Calculated properties

* AgCu3Al12 (Fmmm), Li substituting for Cu (next to 4 Ag and 8 Al), 1 in 6: PET-OMAD-S (machine-learned potential) substitution energy -0.18 eV
* NaHf2N3 (P-3m1), Ag atom occupying a Na lattice site (Ag_{Na}), sublattice concentration 1/4: r2SCAN substitution energy 2.40 eV
* YPtSi (Pnma), Lu atom occupying an Y lattice site (Lu_{Y}), sublattice concentration 1/8: HSE06 substitution energy 0.10 eV
* Ca2Ag (I4/mmm), Li atom occupying an Ag lattice site (Li_{Ag}), sublattice concentration 1/9: PBEsol substitution energy 0.64 eV
* La2YLuO6 (P21/c), Ba substituting for La, 1 in 8: MACE-MPA-0+D3(BJ) (machine-learned potential) substitution energy 2.68 eV
* VMnRuZn (F-43m), Hg atom occupying a Zn lattice site (Hg_{Zn}), sublattice concentration 1/8: PET-OMat-S (machine-learned potential) substitution energy 1.74 eV
* Sc5Pd2Au (I4/mcm), Hf atom occupying a Sc lattice site (Hf_{Sc}) (12-fold site), sublattice concentration 1/20: r²SCAN-L (remark: doubtful: it includes the strain energy of another functional's geometry) substitution energy 0.56 eV
* Al4Hf2ZrC6 (R-3m), Ga atom occupying an Al lattice site (Ga_{Al}) (site 1 of 2), sublattice concentration 1/16: PET-OMat-S (machine-learned potential) substitution energy 1.13 eV
* Y2BiTe (R-3m), S atom occupying a Te lattice site (S_{Te}), sublattice concentration 1/7: HSE06 substitution energy -0.83 eV
* Cu2MoSe4 (I-42m), vanadium atom occupying a Mo lattice site, sublattice concentration 1/5: SevenNet-0 (machine-learned potential) (remark: doubtful: it includes the strain energy of another functional's geometry) substitution energy -0.70 eV
* Sr3Ga8 (C2/m), Cd substituting for Ga (site 2 of 4), 1 in 24: r2SCAN substitution energy 0.69 eV
* Y2Ir3Rh (R-3m), Au substituting for Rh, 1 in 4: r2SCAN substitution energy 0.54 eV